Calculated properties

compound; symmetry; case; method; remark; surface energy γ [J m-2]
calcium lanthanum cerium nitride Ca3La7Ce3N13; R3, No. 146; (10-11) face; DFT-r2SCAN; -; 0.98
Ca2Zr3O8; C2/m; (31-1) surface; DFT-r2SCAN; -; 0.91
lithium palladium hydride LiPd3H4; Pbam, No. 55; (201) face; DFT-PBEsol; -; 0.87
Tl2SnTeS2; Cmcm, No. 63; (041) face; r2SCAN+rVV10; -; 0.28
Ti3C2Cl2; R-3m, No. 166; (0001) face; DFT-r2SCAN; -; 0.03
MnFeSi2; Fm-3m; (111) surface; DFT-r2SCAN; -; 1.39
Li2ZnSnTe4; I-4; (114) surface; r2SCAN+rVV10; perhaps lowered by a distortion; 0.48
Sn3Ge5Si2O20; Cmm2, No. 35; (100) face; DFT-r2SCAN; -; 1.13
CoZn2Al6 intermetallic; I4/mmm, No. 139; (101) face, non-spin-polarized; DFT-r2SCAN; -; 1.28
Co2AlRh3Se2S6; R-3m; (0001) surface; r2SCAN+rVV10; -; 1.08
cesium auride; Fm-3m, No. 225; (100) face; r2SCAN+rVV10; -; 0.17
LuTiTaO6; P21/c; (120) surface; DFT-r2SCAN; -; 1.34
Pb3Bi2Te6; Fddd; (131) surface; r2SCAN+rVV10; -; 0.36
ordered Hf0.75Zr0.25N; P63/mmc, No. 194; (10-10) face; DFT-r2SCAN; -; 2.06
iron cobalt germanide FeCoGe2; P21, No. 4; (011) face; DFT-r2SCAN; -; 1.21
ordered CdSe1.5S0.5; P21, No. 4; (001) face; r2SCAN+rVV10; -; 0.41
Tb3Au5Zn6 intermetallic; Immm, No. 71; (011) face; DFT-r2SCAN; -; 1.13
cesium lead fluoride; Amm2, No. 38; (011) face; r2SCAN+rVV10; -; 0.19
praseodymium iridium silicide PrIr2Si2; Pnma, No. 62; (101) face; DFT-r2SCAN; -; 1.50
ScSbTe3; Pnma, No. 62; (103) face; r2SCAN+rVV10; -; 0.29
ordered GeAs1.5P0.5; Cm, No. 8; (11-2) face; DFT-r2SCAN; -; 0.47
Cs2CdGeSe4; Pca21; (100) surface; r2SCAN+rVV10; -; 0.44
scandium digermanide; Cmcm, No. 63; (021) face; DFT-r2SCAN; -; 1.14
Hf3CoRh2Bi3 intermetallic; Imm2, No. 44; (010) face, non-spin-polarized; DFT-r2SCAN; -; 1.43
BaGa3AlThN6; P1; (1-10) surface; DFT-PBEsol; may be polar; 1.20
MgCo2O4; P4122; (001) surface; DFT-r2SCAN; -; 1.51
Ti2SiC MAX phase; -; (10-11) face, alternative termination; DFT-r2SCAN; -; 2.39
ZnZr2WO8; I-42m; (105) surface; DFT-PBEsol; -; 0.90
magnesium zirconium antimonide MgZrSb; I4/mmm, No. 139; (001) face; DFT-r2SCAN; -; 0.57
rubidium rhenium oxide Rb3ReO5; P21/c, No. 14; (100) face; DFT-r2SCAN; -; 0.25
NiAs-type magnesium telluride; -; (10-12) face; DFT-PBEsol; -; 0.45
Os4Ga2Al2Ge3; P-4c2; (104) surface; DFT-r2SCAN; may be polar; 1.86